{"formula": "tetragonal La₂CrIr₃As₄", "sg": "P4̄m2, no. 115", "xc": "r2SCAN", "average QTAIM atomic volume of La [Å³]": 20.7, "average QTAIM atomic volume of Cr [Å³]": 13.0, "average QTAIM atomic volume of Ir [Å³]": 21.3, "average QTAIM atomic volume of As [Å³]": 17.9}
{"formula": "monoclinic Rb₃NaAg₂Sb₂", "sg": "Pm, no. 6", "xc": "r2SCAN+rVV10", "ΔHf [eV per atom]": -0.43}
{"formula": "BaOsO5", "sg": "Imm2", "xc": "r2SCAN", "distance to the convex hull [meV per atom]": 50, "cohesion energy [eV per atom]": 5.16, "calculated density [g/cm³]": 5.26, "DFT+SOC formation energy [eV per atom]": -1.679}
{"formula": "Ba3PdP4", "sg": "Immm", "xc": "r2SCAN+rVV10", "CIE L*": 63, "CIELAB a*": 3, "CIELAB b* (+ yellow, − blue)": 1, "C*": 3}
{"formula": "tetragonal WCo₂Ni", "sg": "P4/mmm, no. 123", "xc": "r2SCAN", "mean net atomic charge of W from Bader analysis [e]": 0.73, "mean net atomic charge of Co from Bader analysis [e]": -0.21, "mean net atomic charge of Ni from Bader analysis [e]": -0.31}
{"formula": "Cu2ZnAl", "sg": "Pmm2", "xc": "r2SCAN", "volume [A^3/atom]": 12.7}
{"formula": "monoclinic C₁₂H₈CaN₂O₆", "sg": "P2₁/c, no. 14", "xc": "r2SCAN+rVV10", "dNN(C–H) [Å]": 1.08, "dNN(C–O) [Å]": 1.26, "dNN(O–N) [Å]": 1.30, "shortest C–C distance [Å]": 1.37, "dNN(Ca–O) [Å]": 2.32}
{"formula": "tetragonal Cs₃Ru₂OCl₁₀", "sg": "I4/mmm, no. 139", "xc": "r2SCAN+rVV10", "average QTAIM atomic volume of Cs [Å³]": 35.3, "average QTAIM atomic volume of Ru [Å³]": 11.8, "average QTAIM atomic volume of O [Å³]": 12.7, "average QTAIM atomic volume of Cl [Å³]": 30.3}